We ran rVV10 on neutral Mo$_{Nb}$ (site 2 of 2) in ZrNb$_{2}$MoS$_{8}$ in P3m1, trigonal (36-site supercell) and found that its density of states within about 0.4 eV of the Fermi level is 0.433 states/eV per atom, its spin polarisation near the Fermi level is -4.37 % and its largest spin moment on one atom is 0.297 μB.
We ran r²SCAN on Sn$_{6}$Se$_{3}$S$_{2}$ in C2/m, monoclinic and found that its density of states within about 0.4 eV of the Fermi level is 0.304 states/eV per atom.
When Nb$_{Hf}$ in C14 HfFe$_{2}$ (sublattice concentration 1/12) is calculated with PBEsol, the density of states within about 0.4 eV of the Fermi level is 1.029 states/eV per atom, the spin polarisation near the Fermi level is -9.76 %, the net spin moment of the cell is 32.34 μB and the largest spin moment on one atom is 1.646 μB.
We ran rev-vdW-DF2 on ZrCoSi in Pnma, orthorhombic and found that its density of states within about 0.4 eV of the Fermi level is 0.716 states/eV per atom.
We ran PBEsol on Cu3Au-type TiPt$_{3}$ and found that its density of states within about 0.4 eV of the Fermi level is 0.768 states/eV per atom.
When I$_{Te}$ (3-fold site) in In$_{3}$Te$_{4}$ in R$\bar{3}$m, rhombohedral (sublattice concentration 1/16) is calculated with mBEEF, the density of states within about 0.4 eV of the Fermi level is 0.231 states/eV per atom.
When W$_{Ta}$ in Ti$_{7}$TaC$_{4}$ in R3m, rhombohedral (sublattice concentration 1/4) is calculated with r²SCAN, the density of states within about 0.4 eV of the Fermi level is 0.560 states/eV per atom.
We ran r2SCAN+rVV10 on P substituting for N (next to 2 Fe) in Ca2FeN2 in C2/m (1 in 12) (remark: not the ground state; doubtful: the run may have ended in a false, metastable or unconverged electronic or spin state) and found that its density of states within about 0.4 eV of the Fermi level is 0.305 states/eV per atom, its spin polarisation near the Fermi level is -13.38 %, its net spin moment of the cell is 15.81 μB and its largest spin moment on one atom is 2.225 μB.
When La substituting for Ba in BaCuN in P42/mmc (1 in 8) is calculated with PBEsol, the density of states within about 0.4 eV of the Fermi level is 0.224 states/eV per atom.
When Al substituting for W (next to 3 S and 3 Te) in Ta2W2S7Te in P3m1 (1 in 8) is calculated with r2SCAN+D3(BJ) (remark: doubtful: the cells may differ in a second way, such as a distortion that only some of them made, so their differences needn't come from the stated change), the density of states within about 0.4 eV of the Fermi level is 0.399 states/eV per atom.
We ran HSE03 on Sc$_{5}$Hf$_{3}$N$_{8}$ in R$\bar{3}$m, rhombohedral and found that its density of states within about 0.4 eV of the Fermi level is 0.168 states/eV per atom.
We ran HSE06 on neutral V$_{Si}$ (6-fold site) in Hf$_{2}$Ni$_{2}$Si$_{3}$ in P2$_{1}$/m, monoclinic (28-site supercell) and found that its density of states within about 0.4 eV of the Fermi level is 0.312 states/eV per atom.
When neutral V$_{Cl}$ (site 2 of 2) in TcCl$_{3}$ in C2/m, monoclinic (32-site supercell) is calculated with rev-vdW-DF2, the density of states within about 0.4 eV of the Fermi level is 0.730 states/eV per atom.
When Zr$_{Eu}$ in EuIrAl$_{4}$Si$_{2}$ in P4/mmm, tetragonal (sublattice concentration 1/4) is calculated with HSE06, the density of states within about 0.4 eV of the Fermi level is 0.209 states/eV per atom, the spin polarisation near the Fermi level is 4.07 %, the net spin moment of the cell is 20.88 μB and the largest spin moment on one atom is 6.946 μB.
We ran PBEsol on C$_{B}$ in AlB2-type MgB$_{2}$ in P6/mmm, hexagonal (sublattice concentration 1/48) and found that its density of states within about 0.4 eV of the Fermi level is 0.218 states/eV per atom.
We ran optB86b-vdW on neutral V$_{Al}$ (next to 6 Al, 6 Cu and 2 Ni) in NiCu$_{5}$Al$_{6}$ in Cmmm, orthorhombic (36-site supercell) and found that its density of states within about 0.4 eV of the Fermi level is 0.243 states/eV per atom.